Simulation summary

Task: estimate the r2SCAN result for Co2RuNb (space group P4/mmm, No. 123).
Answer: C13 190.5 GPa, C33 391.2 GPa, C44 179.2 GPa, Hill-averaged Poisson ratio 0.283, longitudinal sound velocity v_l (polycrystalline) 6.609 km s⁻¹ and transverse elastic wave velocity in the polycrystal 3.636 km s⁻¹

Q: What does PET-MAD-S 1.6 (machine-learned potential) give for InV2 (space group I4/mmm, No. 139) (under biaxial strain of -2% in the (001) plane) (remark: without LO-TO splitting)?
A: The maximum zone-center phonon frequency (no LO-TO splitting) is 342 cm⁻¹.

Q: What does TM give for Pd5Mn (space group P-62m, No. 189) (remark: not the ground state)?
A: The average DOS within approximately ±0.2 eV of the Fermi level is 1.234 states/eV per atom, the DOS spin polarization near E_F is -0.88 % and the largest atomic spin magnetic moment is 4.002 Bohr magnetons.

Q: What does PBEsol+D3(BJ) give for ordered Na1.75Li0.25O (space group P-43m, No. 215)?
A: The formation energy from the elements is -1.4 eV per atom.

Task: estimate the PBEsol result for Pt3Se8 (space group R-3, No. 148).
Answer: bulk modulus K 14 GPa

Task: estimate the r2SCAN result for ordered In0.5Ga0.5BN2 (space group I-42m, No. 121) (uniaxial strain ε = -1.6% along [001]).
Answer: E_strained − E_unstrained 2.659 meV atom⁻¹ and σ (uniaxial, tension positive) -5.508 GPa

Q: What does PBEsol give for Li4KNBr2 (space group R-3m, No. 166)?
A: The hole conductivity effective mass (directional harmonic mean) is 1.021 mₑ, the shear modulus (VRH average) is 17.16 GPa, the E_VRH is 43.40 GPa, the C11 is 49.78 GPa and the C12 is 23.21 GPa.

Task: estimate the PBEsol result for TaCs3O2S2 (space group Imm2, No. 44) (at 2 GPa).
Answer: lowest zone-center optical phonon frequency (negative if imaginary) -76.42 cm⁻¹, average electronic part of the relative permittivity 3.481 and orientationally averaged refractive index in the long-wavelength limit 1.866